DFT results

1. CuAlTeSe (space group Cc): DD-r2SCANH with spin-orbit coupling computed band gap 2.25 eV
2. Mg<sub>3</sub>Zn<sub>12</sub>SnTe<sub>16</sub> (magnesium zinc tin telluride) (space group I-4m2): HSEsol magnetic moment per atom 0.00 μB/atom
3. Sc-Fe-Cu compound Sc<sub>8</sub>FeCu<sub>2</sub> (space group C2/m): r2SCAN+rVV10 shear modulus of elasticity 38 GPa, tensile modulus 98 GPa
4. CdAl4As3PSe (space group R3m): DFT (r2SCAN) formation energy per atom -0.66 eV per atom